When the reaction HMe-amd* → Me-amd* + H* on Ni/Si-terminated NiSi(010) (axes b < a < c) (HMe-amd: N,N'-dimethylacetamidine, Me-amd: N,N'-dimethylacetamidinate) is calculated with RPBE//rev-vdW-DF2, the reaction barrier measured from the adsorbed reactant is 0.80 eV and the TS energy vs. gas-phase reactant is 0.05 eV. We ran r2SCAN+rVV10 on the band of the skeletal bend at Si bonded to three C and O (mixed with the motion of the slab's own bonds; one mode per cell) at the reacting site after the step O-H* + SiMe3(NMe2) → O-SiMe3* + HNMe2 on Si0.5Ge0.5(100), with OH on each dimer's Si and H on its Ge, on alternate sides of the row (simulation cell of 1.2 nm²) (remark: one random arrangement of the alloy; the product may have lower forms) and found that its relative weight of the specified vibration in the band is 55 %. When gaseous SH(OMe) (name: hydrido(methoxo)sulfur) is calculated with binary-encounter-Bethe (BEB) theory on Hartree-Fock orbitals with an ωB97M-V threshold (remark: this method missed its lab check), the maximum total EI cross section is 7.96 Å². We ran HSE06 on r2SCAN geometries on an O atom (bonded to 1 In, 1 Ga and 1 Zn at 1.80 to 2.07 Å) in a-In–Ga–Zn–O with cation ratio In:Ga:Zn = 5:1:6 (non-defective cell, melt-quench realization 7) (remark: such values missed their lab check; a learned potential made the glass) and found that its C_Q(¹⁷O) is 5.17 MHz. When an H atom (of a hydroxyl; nearest O at 0.995 and 1.68 Å; its O has In at 2.28 Å (which has 6 O), In at 2.36 Å (6 O), In at 2.53 Å (4 O)) at interstitial H (charge -1; as a hydroxyl; nearest metals In at 2.4 Å, In at 2.7 Å, In at 2.7 Å, In at 2.8 Å and Zn at 2.8 Å) in amorphous In-Zn oxide (In:Zn = 2:1) is calculated with DFT (r2SCAN) (remark: such values missed their lab check, which had only other elements; a learned potential made the glass; the structure isn't a minimum in HSE06; it may ionize in a larger cell; metals trap two of the electrons, and in HSE06 such forms are almost never as stable as charge +1), the ²H quadrupole coupling constant C_Q is 0.204 MHz and the quadrupolar asymmetry parameter ηQ is 0.07. When the reaction Ru(Me-amd)2(CO)2* → Ru(CH3NC(CH3)NCH2)(Me-amd)(CO)2* + H* on Ru(0001) precovered with 10.1 H per nm² (1.59 nm² cell, Me-amd: N,N'-dimethylacetamidinate) is calculated with harmonic transition-state theory on RPBE//rev-vdW-DF2 (remark: a stray imaginary mode, so a lower structure may lie near; the search may have missed a lower arrangement of the layer; may be too fast, as any rise to the separated fragments isn't counted), the log10 of the unblocked reaction probability per gas-surface encounter at 300 °C (no blocking by the layer) is -21.6. When a W(i) center in zinc blende GaAs (charge +2, spin 1, about C3v symmetry, nucleus: Ga with 4 As at 2.44 to 2.50 Å, 4.69 Å from the atom with the most spin, mean of 3 alike) is calculated with DD-PBE0 on HSE06 geometries, the site spin magnetisation (Voronoi-cell integration) is 0.001 electrons. When an O atom (neighbours In at 2.12 Å (which has 5 O), In at 2.22 Å (6 O), In at 2.26 Å (6 O), In at 2.26 Å (6 O); 2.33 Å from the defect) at an O vacancy (charge +2; the missing O was bonded to 2 In and 1 Ga; nearest metals Ga at 2.3 Å, In at 2.5 Å, In at 2.5 Å, Ga at 2.6 Å and In at 2.9 Å) in non-crystalline In-Ga oxide of metal composition In:Ga = 3:1 (1 eV line broadening, absolute energy scale set by the measured peak of ZnO) is calculated with r2SCAN with a full core hole (remark: such values missed their lab check; a learned potential made the glass), the E_onset (O K-edge, σ = 0.25 Mb) is 531.72 eV, the centroid energy of the O K-edge absorption spectrum between 528 and 548 eV is 538.08 eV, the position of the 1st of 2 absorption peaks at the O K edge is 533.8 eV and the absorption peak position E_peak at the O K edge (peak 2 of 2) is 539.0 eV. We ran hybrid DFT (HSE06) on a-In-Ga-Zn-O (In:Ga:Zn = 4:1:1) containing an H_i defect (174-atom supercell, sample 3, EF at the CBM, referenced to ½H2) (remark: a learned potential made the glass; the activation energy is too high, to judge by measurements) and found that its combined formation (lowest) and long-range migration energy, E_f + Eb, in the +1 charge state is -0.08 eV. When the reaction OH* → H* + O* on Al/Cu-terminated η2-CuAl(001) (axes b < c < a) is calculated with harmonic transition-state theory on RPBE//rev-vdW-DF2, the log10 of the forward rate coefficient in s⁻¹ at 200 °C is 3.6, the log10 of the forward rate coefficient in s⁻¹ at 300 °C is 5.2, the log10 of the forward rate coefficient in s⁻¹ at 400 °C is 6.4 and the log₁₀(k_−1/s⁻¹), reverse step, per site with θ = 1 for each reacting adsorbate, T = 300 °C is 4.5. When a bilayer of boron phosphide on WSSe (Se-W-S from the bottom) in AbA Ab stacking (atomic planes listed from the bottom, A/B/C for anions, layers strained to share one in-plane unit cell) is calculated with HSE06-D3(BJ) on r2SCAN+rVV10 geometries (remark: not checked against measurements; sensitive to the layer spacing, which this method didn't relax), the stacking energy relative to AbA Bc is 65.77 meV per unit cell. When Al at the Σ9 (114)[1-10] symmetric tilt boundary in body-centred cubic W (solute in place of W, solute density per area 1.17 nm⁻²) is calculated with r2SCAN + Landauer transport (remark: this method missed its lab check on pure metals' clean boundaries; the functionals differ widely on the added resistance; may not be converged), the segregation-induced change in GB specific resistance is 0.030 fΩ m², the specific resistance (resistance × area) is 1.36 fΩ m², the R̄ is 54.2 % and the area-normalized Landauer conductance is 0.3988 ×10¹⁵ S/m².